Simulation summary

Crystal, Case, Method, Remark, Solution energy (taking up monoclinic TaON and giving off monoclinic HfO2) [eV per Ta]
polar o-phase (Pca21) HfO2 (001) film with 6 layers of metal ions and vacuum on both sides, "polar axis c, 1×2 cell, with 2 × (OH⁻ added on the positive face and H⁺ added on the negative face), doped with 1 Ta for Hf and 1 N for O per 52 Å² cell, dopants in the outermost cation layer at the polarization's negative face", PBEsol on r²SCAN+rVV10 geometries, not checked against measurements; includes a lasting rearrangement of the host, -0.624